First-principles data

Compound; Symmetry; System; Method; Nearest-neighbour Bi–Se distance, charge state +1 [Å]; Bi displacement from the ideal lattice site, charge state +1 [Å]; Nearest-neighbour Bi–Se distance, charge state 0 [Å]; Bi displacement from the ideal lattice site, charge state 0 [Å]; Nearest-neighbour Bi–Se distance, charge state -1 [Å]; Bi displacement from the ideal lattice site, charge state -1 [Å]
cristobalite-like GeSe2; I-42d; Bi on Ge's site; DD-RSH-CAM; 2.63; 0.44; 2.68; 0.07; 2.71; 0.55